First-principles data

Compound  Space group  Theory  Result
TiF  P3m1  r²SCAN+U+rVV10  Ti 3d PDOS per atom integrated over occupied states 2.6; F 2p PDOS per atom integrated over occupied states 5.6
PtCd2Ga  P63/mmc  r2SCAN meta-GGA  Pt 5d PDOS per atom integrated over occupied states 9.2; normalized first moment of the occupied Pt 5d projected density of states about EF -3.75 eV; Cd 4d PDOS per atom integrated over occupied states 10; normalized first moment of the occupied Cd 4d projected density of states about EF -9.37 eV; Ga 4s PDOS per atom integrated over occupied states 1.5; normalized first moment of the occupied Ga 4s projected density of states about EF -6.80 eV
C14H13ClO4  P-1  r²SCAN+rVV10  C 2p PDOS per atom integrated over occupied states 2.7; occupied C 2p band center relative to the valence band maximum -4.65 eV; H 1s PDOS per atom integrated over occupied states 0.7; occupied H 1s band center relative to the valence band maximum -4.70 eV; O 2p PDOS per atom integrated over occupied states 4.5; occupied O 2p band center relative to the valence band maximum -3.76 eV
Ag2ZnGa2  Cmc21  r2SCAN meta-GGA  Ag 4d PDOS per atom integrated over occupied states 9.8; normalized first moment of the occupied Ag 4d projected density of states about EF -5.42 eV; Zn 3d PDOS per atom integrated over occupied states 10; normalized first moment of the occupied Zn 3d projected density of states about EF -7.85 eV; Ga 4s PDOS per atom integrated over occupied states 1.3; normalized first moment of the occupied Ga 4s projected density of states about EF -6.63 eV
RbHg2InCl8  P-1  r²SCAN+rVV10  Rb 4p PDOS per atom integrated over occupied states 6.0; occupied Rb 4p band center relative to the valence band maximum -8.57 eV; Hg 5d PDOS per atom integrated over occupied states 9.9; occupied Hg 5d band center relative to the valence band maximum -5.41 eV; In 5s PDOS per atom integrated over occupied states 0.8; occupied In 5s band center relative to the valence band maximum -6.16 eV
Sc2(SO3)3  P63/m  r2SCAN meta-GGA  Sc 3d PDOS per atom integrated over occupied states 1.2; occupied Sc 3d band center relative to the valence band maximum -3.89 eV; S 3p PDOS per atom integrated over occupied states 2.0; occupied S 3p band center relative to the valence band maximum -4.96 eV; O 2p PDOS per atom integrated over occupied states 4.9; occupied O 2p band center relative to the valence band maximum -3.39 eV
Cu3SeS  P63mc  r2SCAN meta-GGA  Cu 3d PDOS per atom integrated over occupied states 9.7; normalized first moment of the occupied Cu 3d projected density of states about EF -2.35 eV; Se 4p PDOS per atom integrated over occupied states 4.9; normalized first moment of the occupied Se 4p projected density of states about EF -4.22 eV; S 3p PDOS per atom integrated over occupied states 4.9; normalized first moment of the occupied S 3p projected density of states about EF -4.11 eV
GdPt2In  P63/mmc  r2SCAN meta-GGA  Gd 5d PDOS per atom integrated over occupied states 2.1; normalized first moment of the occupied Gd 5d projected density of states about EF -2.92 eV; Gd 4f PDOS per atom integrated over occupied states 7.1; normalized first moment of the occupied Gd 4f projected density of states about EF -5.12 eV; Pt 5d PDOS per atom integrated over occupied states 9.0; normalized first moment of the occupied Pt 5d projected density of states about EF -3.22 eV
TlSn2SbO8  Cmmm  r2SCAN meta-GGA  Tl 6s PDOS per atom integrated over occupied states 0.7; occupied Tl 6s band center relative to the valence band maximum -5.67 eV; Tl 6p PDOS per atom integrated over occupied states 0.7; occupied Tl 6p band center relative to the valence band maximum -3.15 eV; Sn 5s PDOS per atom integrated over occupied states 0.6; occupied Sn 5s band center relative to the valence band maximum -6.64 eV
Nd3Ag4Sn4  Immm  r2SCAN meta-GGA  Sn 5p PDOS per atom integrated over occupied states 3.2; normalized first moment of the occupied Sn 5p projected density of states about EF -2.37 eV
FeCo5  P-62m  r2SCAN meta-GGA  Fe 3d PDOS per atom integrated over occupied states 6.7; normalized first moment of the occupied Fe 3d projected density of states about EF -2.80 eV; Co 3d PDOS per atom integrated over occupied states 7.8; normalized first moment of the occupied Co 3d projected density of states about EF -2.63 eV
LaPd5Sn2  Immm  r2SCAN meta-GGA  Sn 5s PDOS per atom integrated over occupied states 1.4; normalized first moment of the occupied Sn 5s projected density of states about EF -7.87 eV; Sn 5p PDOS per atom integrated over occupied states 2.6; normalized first moment of the occupied Sn 5p projected density of states about EF -3.36 eV